Crystal & Space group & Theory & Remark & Enthalpy of formation [eV/atom] \\
\hline
triclinic In2Ga4NP4As & P1, #1 & WC & doubtful: it includes the strain energy of another functional's geometry & -0.25 \\
orthorhombic HfZrN & Pmn2_1, #31 & SOGGA & - & -1.42 \\
GaAlO3 & Cm & PBEsol & doubtful: it relaxed to a cell whose proportions differ from the given one's by over 8% & -2.48 \\
tetragonal LuNiSiN & P4/nmm, #129 & SevenNet-l3i5 (machine-learned potential) & - & -1.01 \\
hexagonal Ba2CuAu & P6_3/mmc, #194 & optB88-vdW & - & -0.40 \\
orthorhombic FeSeS & Pmn2_1, #31 & SOGGA & - & -0.59 \\
hexagonal LiNbTe2 & P6_3/mmc, #194 & MS-B86bl & - & -0.69 \\
orthorhombic BaGa2S2Se2 & Cccm, #66 & r2SCAN & - & -1.35 \\
tetragonal gold(II) sulfate & I-4, #82 & HSE06 & - & -0.68 \\
trigonal AuCuAg & P3m1, #156 & r2SCAN+SOC & doubtful: it includes the strain energy of another functional's geometry & 0.03 \\
orthorhombic PdCuS2 & Pmna, #53 & HSE06 & doubtful: it includes the strain energy of another functional's geometry & -0.36 \\
rhombohedral MgCdZn3Se5 & R3m, #160 & vdW-DF-cx & doubtful: it includes the strain energy of another functional's geometry & -0.72 \\
rhombohedral CuCd2Zn3O6 & R3, #146 & r2SCAN & - & -1.23 \\
monoclinic Ca4ZnCdAs4 & Cm, #8 & SevenNet-0 (machine-learned potential) & - & -0.96 \\
rhombohedral LiLaTe2 & R-3m, #166 & PBEsol & - & -1.34 \\
rhombohedral Cd2YAsO6 & R3, #146 & vdW-DF-cx & - & -1.99 \\